Simulation summary

We ran PBE0-D3(BJ) on the gas-phase reaction V(OH)4 → V(OH)3 + OH (remark: not checked against measurements) and found that its BDE at 298 K is 373.2 kJ mol⁻¹ and its entropy of reaction at 298 K and 1 bar is 179 J/(mol K). We ran PBE0-D3(BJ) on gaseous AlCl2(OEt) and found that its molecular dipole moment is 1.87 D, its HOMO level is -8.62 eV, its computed E_LUMO − E_HOMO is 7.52 eV, its ZPE is 194.4 kJ mol⁻¹, its molar entropy under standard conditions of pressure, 298 K is 394 J/(mol K) and its harmonic frequency of the strongest IR band is 1202 cm-1.